Calculated properties

ScSb3S6 (space group R-3) / r²SCAN / low-frequency dielectric constant 29.6
tetragonal CsNaPdH<sub>2</sub> (cesium sodium palladium hydride) (space group I4mm), biaxial ε<sub>∥</sub> = -1.5%, (001) plane / HSE12s / theoretical minimum direct band gap 1.572 eV
tetragonal ordered ZnS<sub>0.25</sub>Se<sub>0.25</sub>Te<sub>0.5</sub> (space group I-42m) / revPBE0 / Hill shear modulus 26.83 GPa / Young's modulus (Voigt–Reuss–Hill average) 68.99 GPa / C<sub>11</sub> 77.54 GPa / C<sub>12</sub> 42.10 GPa / C<sub>13</sub> 41.81 GPa / C<sub>33</sub> 75.85 GPa
orthorhombic ordered W<sub>0.5</sub>Mo<sub>0.5</sub>Al (space group Cmmm) / MS2 / mean density of states in a window of roughly ±0.2 eV centred on E<sub>F</sub> 0.572 states/eV per atom / Fermi-surface average of v<sub>F</sub> 6.902 10⁵ m/s